[optB88-vdW//rev-vdW-DF2] decomposition of Si₃H₈* to SiH₃SiHSiH₃* + H* over Co/Si-terminated CoSi(100) in the presence of coadsorbed CH₂CHCH₂ (3.4 nm⁻²), A = 1.17 nm² (remark: the same calculation in rev-vdW-DF2 missed its lab check on clean surfaces' barriers; the layer rearranges into a higher form than its reference, and a lower one may exist; the clean surface's value is doubtful): transition-state energy relative to that on the clean surface, both referenced to the gas phase = 1.86 eV
[RPBE//rev-vdW-DF2] dissociation of adsorbed N₂O into N₂* and O* on Ru(0001) bearing 1.3 2,4-dimethylpentadienyl per nm², 1.59 nm² cell, dmpd: 2,4-dimethylpentadienyl (remark: the clean surface's value is doubtful; the clean surface's cell may differ in width): transition-state energy relative to that on the clean surface, both referenced to the gas phase = -0.15 eV
[RPBE//rev-vdW-DF2] loss of one H atom from adsorbed H₂O₂ to the Mo(110) surface, leaving OOH* and H*, at a CH₂CHCH₂ precoverage of 2.7 per nm², A = 1.12 nm² (remark: only an estimate, as no saddle converged; a reactant or product has no intact minimum; the clean surface's value is doubtful): transition-state energy relative to that on the clean surface, both referenced to the gas phase = 0.51 eV
[RPBE//rev-vdW-DF2] reaction Mo((CH3)3CN)2(N(CH3)2)2* → Mo(CH3C(CH2)(CH3)N)((CH3)3CN)(N(CH3)2)2* + H* on Si-terminated tetragonal MoSi2(112) precovered with 4.8 H per nm², A = 1.65 nm² (remark: it binds differently on the clean surface): transition-state energy relative to that on the clean surface, both referenced to the gas phase = 0.62 eV
[rev-vdW-DF2] O loss from adsorbed HCOOH to give CHOH* and O* on Rh(211) after preadsorption of 1.7 C5H5 per nm², A = 1.78 nm² (remark: this method missed its lab check on clean surfaces' barriers; the barrier may be too high, as the path starts above the reactants' lowest state; the search may have missed a lower arrangement of the layer; the clean surface's cell may differ in width): transition-state energy relative to that on the clean surface, both referenced to the gas phase = 0.24 eV
[optB88-vdW//rev-vdW-DF2] Si₂Cl₆* → 2 SiCl₃* on mixed Ni/Si-terminated NiSi(111) with 2.6 PF₃/nm² preadsorbed, A = 1.16 nm² (remark: the same calculation in rev-vdW-DF2 missed its lab check on clean surfaces' barriers; only an estimate, as no saddle converged; the clean surface's value is doubtful; further bonds break past the saddle; it binds differently on the clean surface): transition-state energy relative to that on the clean surface, both referenced to the gas phase = 0.61 eV
[optB88-vdW//rev-vdW-DF2] reaction Ir(MeCp)(cod)* → Ir(cyclo[CCH2CH2CHCHCH2CH2CH])(MeCp)* + H* on Ir(211) precovered with 7.7 NH per nm², 1.82 nm² cell, cod: 1,5-cyclooctadiene (remark: the same calculation in rev-vdW-DF2 missed its lab check on clean surfaces' barriers; DFT didn't follow the whole path; it binds differently on the clean surface): transition-state energy relative to that on the clean surface, both referenced to the gas phase = 3.90 eV
[r²SCAN+rVV10//rev-vdW-DF2] the reaction Ti(N(CH3)2)3(Cp)* → Ti(N(CH3)2)3* + (Cp)* on Si-terminated C54-TiSi2(111) precovered with 2.8 (Cp) per nm², 1.82 nm² cell (remark: the same calculation in rev-vdW-DF2 missed its lab check on clean surfaces' barriers; it binds differently on the clean surface): transition-state energy relative to that on the clean surface, both referenced to the gas phase = 2.15 eV